According to harmonic transition-state theory on optB88-vdW//rev-vdW-DF2, the reaction CH2NH2* → CHNH2* + H* on Mo(111) (remark: the same calculation in rev-vdW-DF2 missed its lab check on barriers) has a log10 k_fwd (s⁻¹) at 200 °C of 7.1, a log10 k_fwd (s⁻¹) at 300 °C of 8.2, a log10 k_fwd (s⁻¹) at 400 °C of 8.9 and a log10 of the backward rate constant in site⁻¹ s⁻¹ at 300 °C and unit coverages of 7.0. At the harmonic transition-state theory on rev-vdW-DF2 level, the reaction CH3CNCH3* + O* → CH3NCCH2* + OH* on Ru(10-11) (remark: this method missed its lab check on barriers) shows a log10 of the forward rate constant in site⁻¹ s⁻¹ at 200 °C and unit coverages of 1.4, a log10 of the forward rate constant in site⁻¹ s⁻¹ at 300 °C and unit coverages of 3.4, a log10 of the forward rate constant in site⁻¹ s⁻¹ at 400 °C and unit coverages of 4.7 and a log10 of the backward rate constant in site⁻¹ s⁻¹ at 300 °C and unit coverages of 5.9.